Relaxed structures from a DFT study of these cases:
- the reaction Zr(OH)* + F* + H2O(g) → Zr(OH)2* + HF(g) at a top Zr atom (originally bonded to 6 F; already out on the surface, 6.4 Å from its lattice site) on fluorinated monoclinic ZrO2(-111), with 18.0 F per nm²
- the reaction Zr(OH)2* + 2 F* → Zr vacancy + ZrF2(OH)2(g) at a top Zr atom (originally bonded to 6 F; already out on the surface, 6.4 Å from its lattice site) on fluorinated monoclinic ZrO2(-111), with 18.0 F per nm²
- the reaction Zr* + 4 F* → Zr vacancy + ZrF4(g) at a top Zr atom (originally bonded to 6 F; already out on the surface, 6.4 Å from its lattice site) on fluorinated monoclinic ZrO2(-111), with 18.0 F per nm²
- the reaction Zr* + 4 F* + 2 H2O(g) → Zr vacancy + ZrF2(OH)2(g) + 2 HF(g) at a top Zr atom (originally bonded to 6 F; already out on the surface, 6.4 Å from its lattice site) on fluorinated monoclinic ZrO2(-111), with 18.0 F per nm²
- a top Zr atom (originally bonded to 6 F; already out on the surface, 6.4 Å from its lattice site) carrying 1 OH (the surface has 1 F fewer) on fluorinated monoclinic ZrO2(-111), with 18.0 F per nm²
- a top Zr atom (originally bonded to 6 F; already out on the surface, 6.4 Å from its lattice site) carrying 2 OH (the surface has 2 F fewer) on fluorinated monoclinic ZrO2(-111), with 18.0 F per nm²

They can include metastable forms and reference structures, such as a clean host or a free molecule. Learned potentials proposed many of the starting structures, and made any amorphous part.

A slab (F46H2O50Zr36), relaxed in r2SCAN+rVV10 with the first 48 atoms held:
134
Lattice="11.9703 0 0 -4.9808 11.1149 0 0 0 30" pbc="T T F"
F 9.416 1.998 6.005
F 3.769 5.708 6.004
F -1.879 9.416 6
F 6.556 1.361 6.582
F 0.907 5.067 6.582
F 7.224 8.771 6.582
F 2.499 2.951 6.812
F 8.819 6.657 6.812
F 3.168 10.36 6.813
F -0.054 2.424 6.918
F 6.268 6.127 6.92
F 0.618 9.832 6.919
F 1.662 0.015 7.116
F 7.983 3.722 7.116
F 2.332 7.427 7.116
F 10.669 0.321 7.457
F 5.018 4.027 7.457
F -0.633 7.733 7.457
Zr 9.733 2.516 7.792
Zr 4.082 6.221 7.793
Zr -1.568 9.925 7.79
O 4.276 0.652 7.855
O -1.375 4.358 7.854
O 4.945 8.062 7.856
Zr 6.382 0.217 8.083
Zr 0.73 3.923 8.081
Zr 7.05 7.628 8.082
Zr 3.832 2.529 8.253
Zr -1.818 6.235 8.253
Zr 4.502 9.94 8.254
F 8.421 0.907 8.529
F 2.77 4.612 8.528
F -2.88 8.319 8.529
Zr 0.496 0.382 8.725
Zr 6.815 4.087 8.724
Zr 1.165 7.793 8.724
F 1.828 2.098 8.913
F 8.149 5.802 8.914
F 2.499 9.507 8.915
O 5.924 2.207 8.965
O 0.273 5.912 8.964
O 6.593 9.617 8.966
O -0.662 2.122 9.224
O 5.658 5.827 9.225
O 0.008 9.533 9.225
O 8.57 3.279 9.473
O 2.92 6.984 9.473
O -2.73 10.69 9.473
O 3.851 2.965 10.198
O -1.798 6.669 10.198
O 4.519 10.372 10.2
O 6.656 0.24 10.515
O 1.004 3.946 10.512
O 7.325 7.651 10.514
O 0.223 0.289 10.839
O 6.544 3.993 10.84
O 0.893 7.699 10.839
Zr 5.557 2.02 11.125
Zr -0.093 5.723 11.124
Zr 6.226 9.431 11.127
O 4.253 0.46 11.314
Zr -0.286 2.36 11.338
O -1.398 4.163 11.312
Zr 6.038 6.066 11.345
O 4.922 7.871 11.315
Zr 0.385 9.77 11.339
Zr 8.605 3.543 11.544
Zr 2.957 7.244 11.541
Zr -2.693 10.953 11.543
O 9.716 1.735 11.56
O 4.073 5.44 11.569
O -1.579 9.144 11.569
Zr 2.767 3.882 11.748
Zr -2.883 7.585 11.746
Zr 8.419 0.177 11.751
O 1.779 1.911 12.03
O 8.1 5.613 12.036
O 2.449 9.313 12.039
O 7.317 1.96 12.373
O 1.671 5.664 12.363
O -3.981 9.372 12.366
O 4.476 2.935 12.679
O -1.178 6.621 12.682
O 5.147 10.349 12.684
O -0.27 2.595 13.413
O 6.072 6.331 13.415
O 0.414 10.018 13.41
O 2.667 0.075 13.662
O 8.987 3.789 13.653
O 3.336 7.481 13.659
O 2.402 3.702 13.908
O -3.245 7.404 13.889
O 3.064 11.1 13.902
F 0.182 0.091 13.977
F 6.497 3.808 13.979
F 0.856 7.502 13.973
Zr 1.501 1.82 14.152
Zr 7.848 5.518 14.162
Zr 2.183 9.222 14.151
F 5.541 1.276 14.349
F -0.071 4.978 14.36
F 6.23 8.699 14.361
Zr 4.487 3.371 14.622
Zr -1.16 7.069 14.624
Zr 5.16 10.796 14.627
Zr 7.584 1.97 14.787
Zr 1.958 5.691 14.794
Zr -3.699 9.387 14.782
O 9.678 1.56 15.008
O 4.055 5.253 15.022
O -1.603 8.952 15.034
Zr -1.414 3.406 15.108
Zr 4.918 7.095 15.095
Zr -0.745 10.791 15.097
F 3.293 1.88 15.435
F 3.978 9.288 15.42
O -2.36 5.589 15.522
O 0.346 2.291 15.788
F 6.666 5.881 15.77
F 1.016 9.593 15.762
F 8.345 3.453 15.981
F 2.739 7.187 15.968
F -2.927 10.879 15.973
F 5.804 2.932 16.072
F 0.183 6.651 16.076
F 6.475 10.372 16.082
F 7.409 0.815 16.285
F 1.808 4.57 16.332
F 8.087 8.242 16.29
H -2.401 5.48 16.486
H 0.59 2.435 16.711
F 4.536 0.181 16.894
F 5.23 7.603 16.888
F -1.205 3.867 16.98

A slab (F46H2O50Zr36), relaxed in r2SCAN+rVV10 with the first 48 atoms held:
134
Lattice="11.9703 0 0 -4.9808 11.1149 0 0 0 30" pbc="T T F"
F 9.416 1.998 6.005
F 3.769 5.708 6.004
F -1.879 9.416 6
F 6.556 1.361 6.582
F 0.907 5.067 6.582
F 7.224 8.771 6.582
F 2.499 2.951 6.812
F 8.819 6.657 6.812
F 3.168 10.36 6.813
F -0.054 2.424 6.918
F 6.268 6.127 6.92
F 0.618 9.832 6.919
F 1.662 0.015 7.116
F 7.983 3.722 7.116
F 2.332 7.427 7.116
F 10.669 0.321 7.457
F 5.018 4.027 7.457
F -0.633 7.733 7.457
Zr 9.733 2.516 7.792
Zr 4.082 6.221 7.793
Zr -1.568 9.925 7.79
O 4.276 0.652 7.855
O -1.375 4.358 7.854
O 4.945 8.062 7.856
Zr 6.382 0.217 8.083
Zr 0.73 3.923 8.081
Zr 7.05 7.628 8.082
Zr 3.832 2.529 8.253
Zr -1.818 6.235 8.253
Zr 4.502 9.94 8.254
F 8.421 0.907 8.529
F 2.77 4.612 8.528
F -2.88 8.319 8.529
Zr 0.496 0.382 8.725
Zr 6.815 4.087 8.724
Zr 1.165 7.793 8.724
F 1.828 2.098 8.913
F 8.149 5.802 8.914
F 2.499 9.507 8.915
O 5.924 2.207 8.965
O 0.273 5.912 8.964
O 6.593 9.617 8.966
O -0.662 2.122 9.224
O 5.658 5.827 9.225
O 0.008 9.533 9.225
O 8.57 3.279 9.473
O 2.92 6.984 9.473
O -2.73 10.69 9.473
O 3.852 2.964 10.197
O -1.798 6.666 10.195
O 4.518 10.376 10.203
O 6.659 0.244 10.526
O 1.007 3.939 10.511
O 7.324 7.657 10.518
O 0.226 0.288 10.841
O 6.543 3.994 10.841
O 0.892 7.698 10.839
Zr 5.562 2.021 11.126
Zr -0.085 5.719 11.12
Zr 6.209 9.441 11.144
O 4.251 0.462 11.311
Zr -0.288 2.358 11.336
O -1.393 4.162 11.309
O 4.916 7.871 11.307
Zr 0.387 9.772 11.34
Zr 6.039 6.072 11.352
Zr 8.605 3.55 11.545
Zr 2.958 7.243 11.544
Zr -2.689 10.954 11.534
O 9.714 1.741 11.555
O 4.079 5.438 11.584
O -1.585 9.142 11.567
Zr 2.769 3.876 11.749
Zr -2.883 7.574 11.732
Zr 8.433 0.178 11.768
O 1.779 1.904 12.039
O 8.092 5.617 12.036
O 2.448 9.313 12.036
O 7.319 1.968 12.387
O 1.674 5.658 12.358
O -3.986 9.372 12.383
O 4.47 2.927 12.677
O -1.17 6.614 12.67
O 5.157 10.355 12.703
O -0.279 2.563 13.415
O 6.098 6.402 13.422
O 0.406 10.024 13.405
O 8.996 3.821 13.638
O 2.646 0.044 13.663
O 3.33 7.481 13.659
O 2.395 3.692 13.91
O -3.22 7.397 13.881
O 3.045 11.102 13.912
F 6.473 3.84 13.96
F 0.859 7.499 13.963
F 0.166 0.057 14.127
Zr 2.173 9.222 14.141
Zr 1.484 1.806 14.16
Zr 7.845 5.521 14.179
F 5.525 1.276 14.346
F -0.066 4.968 14.345
F 6.234 8.784 14.485
Zr 4.468 3.372 14.615
Zr -1.141 7.052 14.611
Zr -3.626 9.377 14.684
Zr 5.108 10.818 14.699
Zr 7.558 1.994 14.779
Zr 1.97 5.688 14.791
O 9.63 1.611 14.991
O 4.069 5.264 14.989
O -1.563 8.939 15.02
Zr -1.424 3.418 15.102
Zr 4.919 7.119 15.109
Zr -0.741 10.795 15.115
F 3.285 1.862 15.427
F 3.93 9.266 15.425
O -2.352 5.606 15.531
O 0.342 2.328 15.789
F 6.662 5.904 15.779
F 1.013 9.606 15.761
F 8.277 3.531 15.936
F 2.744 7.166 15.978
F -2.93 10.853 15.966
F 5.787 2.937 16.062
F 0.206 6.627 16.064
F 7.399 0.842 16.283
F 1.843 4.562 16.33
F 8.056 8.339 16.257
F 6.136 10.59 16.32
H -2.392 5.478 16.494
H 0.563 2.433 16.722
F 4.536 0.185 16.91
F 5.2 7.582 16.916
F -1.266 3.843 16.987

A slab (F46H2O50Zr36), relaxed in r2SCAN+rVV10 with the first 48 atoms held:
134
Lattice="11.9703 0 0 -4.9808 11.1149 0 0 0 30" pbc="T T F"
F 9.416 1.998 6.005
F 3.769 5.708 6.004
F -1.879 9.416 6
F 6.556 1.361 6.582
F 0.907 5.067 6.582
F 7.224 8.771 6.582
F 2.499 2.951 6.812
F 8.819 6.657 6.812
F 3.168 10.36 6.813
F -0.054 2.424 6.918
F 6.268 6.127 6.92
F 0.618 9.832 6.919
F 1.662 0.015 7.116
F 7.983 3.722 7.116
F 2.332 7.427 7.116
F 10.669 0.321 7.457
F 5.018 4.027 7.457
F -0.633 7.733 7.457
Zr 9.733 2.516 7.792
Zr 4.082 6.221 7.793
Zr -1.568 9.925 7.79
O 4.276 0.652 7.855
O -1.375 4.358 7.854
O 4.945 8.062 7.856
Zr 6.382 0.217 8.083
Zr 0.73 3.923 8.081
Zr 7.05 7.628 8.082
Zr 3.832 2.529 8.253
Zr -1.818 6.235 8.253
Zr 4.502 9.94 8.254
F 8.421 0.907 8.529
F 2.77 4.612 8.528
F -2.88 8.319 8.529
Zr 0.496 0.382 8.725
Zr 6.815 4.087 8.724
Zr 1.165 7.793 8.724
F 1.828 2.098 8.913
F 8.149 5.802 8.914
F 2.499 9.507 8.915
O 5.924 2.207 8.965
O 0.273 5.912 8.964
O 6.593 9.617 8.966
O -0.662 2.122 9.224
O 5.658 5.827 9.225
O 0.008 9.533 9.225
O 8.57 3.279 9.473
O 2.92 6.984 9.473
O -2.73 10.69 9.473
O 3.849 2.974 10.197
O -1.801 6.668 10.199
O 4.523 10.37 10.196
O 6.654 0.246 10.512
O 1.008 3.948 10.519
O 7.332 7.637 10.526
O 0.225 0.288 10.84
O 6.547 3.998 10.841
O 0.894 7.702 10.838
Zr 5.538 2.028 11.131
Zr -0.086 5.728 11.122
Zr 6.237 9.424 11.127
O 4.245 0.459 11.291
Zr -0.285 2.363 11.338
O -1.399 4.168 11.302
O 4.932 7.868 11.313
Zr 0.383 9.775 11.341
Zr 6.046 6.06 11.371
Zr 8.61 3.557 11.525
Zr 2.963 7.253 11.543
Zr -2.694 10.949 11.546
O 9.715 1.738 11.564
O 4.079 5.445 11.583
O -1.576 9.141 11.592
Zr 8.424 0.168 11.726
Zr 2.777 3.884 11.76
Zr -2.887 7.57 11.763
O 1.773 1.911 12.038
O 2.442 9.326 12.032
O 8.108 5.593 12.082
O 7.316 1.963 12.365
O 1.678 5.676 12.371
O -3.979 9.366 12.372
O 4.462 2.918 12.686
O -1.173 6.62 12.673
O 5.157 10.345 12.67
O -0.268 2.622 13.403
O 6.091 6.325 13.443
O 0.439 10.099 13.412
O 3.357 7.536 13.64
O 2.669 0.093 13.652
O 8.984 3.732 13.655
O 2.381 3.705 13.914
O -3.241 7.395 13.909
F 0.853 7.55 13.934
O 3.098 11.109 13.89
F 0.187 0.107 13.967
F 6.453 3.801 14.004
Zr 1.499 1.827 14.143
Zr 7.843 5.479 14.247
Zr 2.189 9.244 14.156
F -0.076 4.983 14.351
F 6.232 8.71 14.359
F 5.563 1.376 14.458
Zr 7.665 2.003 14.631
Zr -1.153 7.11 14.6
Zr 5.18 10.79 14.615
Zr 4.443 3.404 14.666
Zr 1.936 5.717 14.788
Zr -3.688 9.39 14.788
O 9.733 1.561 15.017
O 4.011 5.31 14.988
O -1.59 8.99 15.018
Zr -1.416 3.422 15.102
Zr 4.907 7.122 15.092
Zr -0.738 10.839 15.103
F 3.266 1.871 15.429
F 3.979 9.322 15.435
O -2.306 5.643 15.52
F 0.349 2.269 15.766
F 6.645 5.937 15.812
F 1.032 9.648 15.765
O 8.254 3.609 15.88
F 2.696 7.258 15.928
F 0.198 6.679 16.047
F -2.937 10.896 15.96
F 6.494 10.375 16.071
F 7.388 1.036 16.258
F 5.527 3.189 16.264
F 1.781 4.582 16.304
F 8.101 8.255 16.301
H -2.268 5.48 16.477
H 7.961 3.544 16.799
F 4.517 0.183 16.913
F 5.173 7.614 16.9
F -1.222 3.858 16.971

A slab (F46H2O50Zr36), relaxed in r2SCAN+rVV10 with the first 48 atoms held:
134
Lattice="11.9703 0 0 -4.9808 11.1149 0 0 0 30" pbc="T T F"
F 9.416 1.998 6.005
F 3.769 5.708 6.004
F -1.879 9.416 6
F 6.556 1.361 6.582
F 0.907 5.067 6.582
F 7.224 8.771 6.582
F 2.499 2.951 6.812
F 8.819 6.657 6.812
F 3.168 10.36 6.813
F -0.054 2.424 6.918
F 6.268 6.127 6.92
F 0.618 9.832 6.919
F 1.662 0.015 7.116
F 7.983 3.722 7.116
F 2.332 7.427 7.116
F 10.669 0.321 7.457
F 5.018 4.027 7.457
F -0.633 7.733 7.457
Zr 9.733 2.516 7.792
Zr 4.082 6.221 7.793
Zr -1.568 9.925 7.79
O 4.276 0.652 7.855
O -1.375 4.358 7.854
O 4.945 8.062 7.856
Zr 6.382 0.217 8.083
Zr 0.73 3.923 8.081
Zr 7.05 7.628 8.082
Zr 3.832 2.529 8.253
Zr -1.818 6.235 8.253
Zr 4.502 9.94 8.254
F 8.421 0.907 8.529
F 2.77 4.612 8.528
F -2.88 8.319 8.529
Zr 0.496 0.382 8.725
Zr 6.815 4.087 8.724
Zr 1.165 7.793 8.724
F 1.828 2.098 8.913
F 8.149 5.802 8.914
F 2.499 9.507 8.915
O 5.924 2.207 8.965
O 0.273 5.912 8.964
O 6.593 9.617 8.966
O -0.662 2.122 9.224
O 5.658 5.827 9.225
O 0.008 9.533 9.225
O 8.57 3.279 9.473
O 2.92 6.984 9.473
O -2.73 10.69 9.473
O 3.837 2.943 10.205
O -1.811 6.65 10.203
O 4.53 10.417 10.188
O 6.662 0.233 10.534
O 1.011 3.933 10.527
O 7.325 7.639 10.543
O 0.23 0.31 10.82
O 6.546 4.006 10.813
O 0.897 7.698 10.843
Zr 5.572 2.019 11.127
Zr 6.201 9.441 11.149
Zr -0.105 5.743 11.155
O 4.258 0.461 11.315
Zr -0.274 2.354 11.282
O -1.39 4.152 11.312
O 4.902 7.866 11.257
Zr 0.389 9.771 11.347
Zr 6.03 6.076 11.35
Zr 8.6 3.554 11.491
Zr 2.959 7.246 11.536
O -1.59 9.149 11.548
Zr -2.69 10.966 11.535
O 9.777 1.767 11.635
O 4.065 5.432 11.596
Zr 8.447 0.175 11.779
Zr 2.774 3.852 11.791
Zr -2.867 7.58 11.771
O 2.468 9.316 12.037
O 1.713 1.908 12.139
O 8.08 5.585 12.073
O 7.387 2.003 12.308
O -3.98 9.401 12.343
O 1.649 5.655 12.392
O 4.513 2.927 12.661
O -1.149 6.638 12.701
O 5.124 10.298 12.669
O 6.045 6.472 13.419
O 0.418 9.948 13.408
F -0.224 2.792 13.468
O 2.74 0.032 13.633
O 3.295 7.443 13.646
F 9.254 4.02 13.651
O 8.046 0.023 13.919
O 2.462 3.709 13.934
O -3.248 7.467 13.895
O 0.17 0.19 14.118
O 6.657 3.81 14.096
Zr 2.198 9.217 14.143
Zr 7.686 5.56 14.185
F 0.835 7.453 14.239
F 5.62 1.221 14.298
Zr 1.555 1.674 14.287
F 6.241 8.834 14.537
Zr 4.676 3.444 14.592
F -0.134 5.064 14.581
Zr -3.651 9.528 14.618
Zr 2.085 5.669 14.676
Zr -1.247 7.12 14.718
Zr 5.217 10.939 14.672
O 9.693 1.772 14.83
Zr 7.558 1.954 14.888
O 4.146 5.305 15.05
O -1.607 9.047 15.052
Zr -0.682 10.819 15.137
Zr 4.884 7.23 15.207
F 3.446 1.881 15.347
F 3.983 9.292 15.349
Zr -1.419 3.533 15.433
O -2.495 5.602 15.583
O 0.378 2.47 15.849
F 6.683 6.156 15.842
F 1.095 9.732 15.772
F 1.997 0.034 15.889
F 8.435 3.449 16.04
F 2.746 7.217 15.95
F 5.816 2.773 16.144
F 1.726 4.806 16.34
F 8.045 8.627 16.284
F 7.554 0.813 16.403
F -0.372 6.919 16.431
F 5.912 10.745 16.449
H 9.32 5.741 16.531
H 0.639 2.477 16.779
F 4.468 0.129 16.968
F 5.094 7.635 17.032
F -1.284 3.835 17.294

A slab (F46H2O50Zr36), relaxed in r2SCAN+rVV10 with the first 48 atoms held:
134
Lattice="11.9703 0 0 -4.9808 11.1149 0 0 0 30" pbc="T T F"
F 9.416 1.998 6.005
F 3.769 5.708 6.004
F -1.879 9.416 6
F 6.556 1.361 6.582
F 0.907 5.067 6.582
F 7.224 8.771 6.582
F 2.499 2.951 6.812
F 8.819 6.657 6.812
F 3.168 10.36 6.813
F -0.054 2.424 6.918
F 6.268 6.127 6.92
F 0.618 9.832 6.919
F 1.662 0.015 7.116
F 7.983 3.722 7.116
F 2.332 7.427 7.116
F 10.669 0.321 7.457
F 5.018 4.027 7.457
F -0.633 7.733 7.457
Zr 9.733 2.516 7.792
Zr 4.082 6.221 7.793
Zr -1.568 9.925 7.79
O 4.276 0.652 7.855
O -1.375 4.358 7.854
O 4.945 8.062 7.856
Zr 6.382 0.217 8.083
Zr 0.73 3.923 8.081
Zr 7.05 7.628 8.082
Zr 3.832 2.529 8.253
Zr -1.818 6.235 8.253
Zr 4.502 9.94 8.254
F 8.421 0.907 8.529
F 2.77 4.612 8.528
F -2.88 8.319 8.529
Zr 0.496 0.382 8.725
Zr 6.815 4.087 8.724
Zr 1.165 7.793 8.724
F 1.828 2.098 8.913
F 8.149 5.802 8.914
F 2.499 9.507 8.915
O 5.924 2.207 8.965
O 0.273 5.912 8.964
O 6.593 9.617 8.966
O -0.662 2.122 9.224
O 5.658 5.827 9.225
O 0.008 9.533 9.225
O 8.57 3.279 9.473
O 2.92 6.984 9.473
O -2.73 10.69 9.473
O 3.84 2.965 10.222
O -1.813 6.654 10.195
O 4.524 10.396 10.202
O 6.664 0.256 10.535
O 0.992 3.88 10.522
O 7.356 7.646 10.542
O 0.236 0.308 10.829
O 6.56 3.995 10.825
O 0.879 7.724 10.83
Zr 5.529 2.024 11.13
Zr -0.063 5.722 11.128
O 4.934 7.863 11.228
Zr 6.215 9.428 11.153
O 4.228 0.46 11.263
Zr -0.271 2.35 11.283
Zr 6.039 6.072 11.345
Zr 0.389 9.784 11.34
O -1.393 4.146 11.356
Zr 8.627 3.559 11.471
Zr -2.693 10.957 11.543
O 9.722 1.756 11.573
O 4.122 5.419 11.619
Zr 2.954 7.238 11.555
O -1.576 9.148 11.605
Zr 8.459 0.132 11.774
Zr 2.8 3.884 11.849
Zr -2.866 7.577 11.769
O 2.416 9.341 12.039
O 8.08 5.582 12.104
O 1.757 1.886 12.153
O 1.713 5.665 12.167
O 7.345 1.986 12.364
O -3.998 9.404 12.391
O 4.563 2.858 12.749
O -1.2 6.575 12.657
O 5.181 10.349 12.696
F -0.247 2.555 13.391
O 6.022 6.411 13.435
O 0.468 10.264 13.41
O 3.476 7.654 13.559
F 8.895 3.76 13.682
O -2.294 11.105 13.68
O -3.219 7.433 13.906
F 0.754 7.674 13.912
O 2.47 3.697 13.978
O 3.103 11.104 13.981
Zr 7.706 5.582 14.212
Zr 2.189 9.165 14.163
Zr 1.472 1.728 14.258
F 0.119 5.093 14.261
Zr 7.656 2.034 14.488
O 6.589 3.827 14.456
O 0.211 0.126 14.602
F 9.747 1.692 14.615
Zr -1.119 6.909 14.619
F 6.216 8.842 14.706
Zr -3.524 9.428 14.695
Zr 4.624 3.348 14.753
Zr 5.221 10.787 14.761
O -1.42 8.877 14.974
O 5.826 1.393 15.147
Zr 4.752 7.084 15.127
Zr -0.655 10.797 15.065
O 3.987 5.209 15.221
F 3.342 1.745 15.342
F -2.491 5.567 15.44
Zr 1.805 5.13 15.49
F 3.903 9.23 15.46
F 2.468 7.103 15.722
F 0.927 2.983 15.775
F 6.675 6.218 15.829
F 1.073 9.716 15.811
F -2.615 10.77 16.066
F 0.117 6.384 16.22
F 8.099 8.55 16.35
F 10.013 0.165 16.632
O 7.964 2.129 16.576
H 8.78 1.717 16.916
O 5.061 3.204 16.851
F 4.806 7.419 16.998
F 4.592 0.208 17.133
F 2.185 4.633 17.267
Zr 6.169 1.457 17.514
H 4.779 3.894 17.463
F 2.257 11.074 18.022
F 5.996 2.247 19.223

A slab (F46H2O50Zr36), relaxed in r2SCAN+rVV10 with the first 48 atoms held:
134
Lattice="11.9703 0 0 -4.9808 11.1149 0 0 0 30" pbc="T T F"
F 9.416 1.998 6.005
F 3.769 5.708 6.004
F -1.879 9.416 6
F 6.556 1.361 6.582
F 0.907 5.067 6.582
F 7.224 8.771 6.582
F 2.499 2.951 6.812
F 8.819 6.657 6.812
F 3.168 10.36 6.813
F -0.054 2.424 6.918
F 6.268 6.127 6.92
F 0.618 9.832 6.919
F 1.662 0.015 7.116
F 7.983 3.722 7.116
F 2.332 7.427 7.116
F 10.669 0.321 7.457
F 5.018 4.027 7.457
F -0.633 7.733 7.457
Zr 9.733 2.516 7.792
Zr 4.082 6.221 7.793
Zr -1.568 9.925 7.79
O 4.276 0.652 7.855
O -1.375 4.358 7.854
O 4.945 8.062 7.856
Zr 6.382 0.217 8.083
Zr 0.73 3.923 8.081
Zr 7.05 7.628 8.082
Zr 3.832 2.529 8.253
Zr -1.818 6.235 8.253
Zr 4.502 9.94 8.254
F 8.421 0.907 8.529
F 2.77 4.612 8.528
F -2.88 8.319 8.529
Zr 0.496 0.382 8.725
Zr 6.815 4.087 8.724
Zr 1.165 7.793 8.724
F 1.828 2.098 8.913
F 8.149 5.802 8.914
F 2.499 9.507 8.915
O 5.924 2.207 8.965
O 0.273 5.912 8.964
O 6.593 9.617 8.966
O -0.662 2.122 9.224
O 5.658 5.827 9.225
O 0.008 9.533 9.225
O 8.57 3.279 9.473
O 2.92 6.984 9.473
O -2.73 10.69 9.473
O 3.844 2.973 10.209
O -1.812 6.659 10.192
O 4.528 10.395 10.206
O 6.673 0.264 10.539
O 0.981 3.881 10.507
O 7.357 7.644 10.549
O 0.237 0.309 10.828
O 6.556 3.99 10.826
O 0.879 7.731 10.826
Zr 5.542 2.021 11.125
Zr -0.072 5.723 11.122
O 4.229 0.463 11.245
O 4.931 7.86 11.219
Zr 6.213 9.432 11.166
Zr -0.279 2.349 11.282
Zr 6.039 6.075 11.344
Zr 0.39 9.789 11.334
O -1.398 4.144 11.368
Zr 8.616 3.548 11.482
Zr -2.692 10.964 11.542
O 9.719 1.754 11.585
O 4.126 5.421 11.634
Zr 2.954 7.246 11.552
O -1.569 9.157 11.604
Zr 8.466 0.138 11.79
Zr 2.783 3.892 11.81
Zr -2.863 7.589 11.765
O 2.415 9.345 12.038
O 1.734 1.903 12.148
O 8.095 5.569 12.094
O 1.71 5.673 12.145
O 7.338 1.991 12.406
O -3.981 9.41 12.385
O 4.5 2.836 12.703
O -1.192 6.587 12.651
O 5.202 10.334 12.715
F -0.31 2.508 13.403
O 6.052 6.46 13.428
O 0.481 10.294 13.408
O 3.472 7.663 13.56
O 2.705 0.013 13.679
F 8.914 3.706 13.711
O 8.126 0.028 13.943
O 2.461 3.72 13.947
O -3.212 7.435 13.891
F 0.77 7.688 13.91
Zr 1.458 1.74 14.245
F 0.135 5.108 14.236
Zr 7.72 5.575 14.18
Zr 2.201 9.191 14.153
O 6.538 3.858 14.288
O 0.238 0.13 14.536
Zr 7.663 2.041 14.569
Zr 4.603 3.357 14.65
Zr -1.109 6.92 14.608
F 6.238 8.828 14.688
Zr -3.526 9.43 14.697
Zr 5.236 10.81 14.808
O -1.411 8.887 14.94
F 9.714 1.685 15.013
O 5.75 1.493 15.059
Zr 4.772 7.097 15.103
Zr -0.651 10.812 15.051
O 3.997 5.225 15.169
F 3.304 1.775 15.357
F -2.487 5.569 15.422
Zr 1.825 5.137 15.465
F 3.89 9.247 15.452
F 2.48 7.099 15.739
F 0.917 3.021 15.752
F 6.685 6.103 15.843
F 1.049 9.685 15.797
F -2.572 10.746 16.088
F 0.128 6.368 16.214
F 8.147 8.491 16.33
F 7.685 0.641 16.476
O 7.643 3.021 16.542
H 7.386 3.947 16.634
F 5.617 10.73 16.673
O 4.931 3.237 16.899
F 4.843 7.415 16.977
F 4.758 0.265 17.131
F 2.3 4.587 17.225
Zr 6.198 1.693 17.365
H 4.354 3.791 17.444
F 6.404 1.755 19.241
